Computed values

Calculations on TiO2 in P42/mnm (rutile-type structure, in tension along [001], other stresses relaxed) with DFT (r2SCAN) yield a distance between the Ti-O neighbours that the load stretches most (at 0% tensile strain) of 1.947 Å.